DFT results

## pristine platinum (111) substrate, surface Pt atom (bonded to 9 Pt, and to Cl of the adsorbate; level with the adsorbate-free surface's top heavy atom; one of 4 alike) beside the adsorbed product of the step SiH2Cl2 → SiH2Cl* + Cl*, at a coverage of 0.94/nm²
r²SCAN ΔSCF on r²SCAN+rVV10 geometries results
remark: its lab check passed, but had no case like this; the program warned about the relaxation's electronic state; the product may have lower forms
Pt 4f7/2 core-level binding energy relative to E_F (calibrated against one experimental peak): 70.98 eV
Pt 4f7/2 relative binding energy (substrate line set to zero): -0.08 eV
Pt 4f7/2 CLS in the initial-state approximation, relative to the substrate peak: -0.20 eV
final-state (screening) contribution to the Pt 4f7/2 binding energy shift from the substrate line: 0.12 eV

## bare (-111) surface of monoclinic HfO2, Pt atom (bonded to 8 C) of intact adsorbed Pt(MeCp)Me3, at a coverage of 0.76/nm²
HSE06 ΔSCF on r²SCAN+rVV10 geometries results
remark: its lab check passed, but had no case like this; its calibration, in a metal, may not carry over; less sure for a transition metal in a compound
Pt 4f7/2 core-level binding energy (CLBE, from the surface's pre-adsorption vacuum level, aligned to one measured peak): 79.08 eV